Within scalar-relativistic PBE0, an isolated pair of neutral Kr and Ag atoms (lowest electronic state found, relative to the separate atoms) (remark: not checked against measurements) is found to have an interatomic potential at 0.3 Å of 10181.4 eV, an interatomic potential at 0.35 Å of 6890.5 eV, an interatomic potential at 0.4 Å of 4894.6 eV, an interatomic potential at 0.45 Å of 3449.2 eV, an interatomic potential at 0.5 Å of 2477.1 eV and an interatomic potential at 0.6 Å of 1388.9 eV.
Within scalar-relativistic Hartree-Fock, an isolated pair of neutral F and Na atoms (lowest electronic state found, relative to the separate atoms) (remark: not checked against measurements) is found to have an interatomic potential at 0.1 Å of 7570.9 eV, an interatomic potential at 0.125 Å of 5311.8 eV, an interatomic potential at 0.15 Å of 3920.4 eV, an interatomic potential at 0.2 Å of 2370.9 eV, an interatomic potential at 0.25 Å of 1552.2 eV and an interatomic potential at 0.3 Å of 1049.3 eV.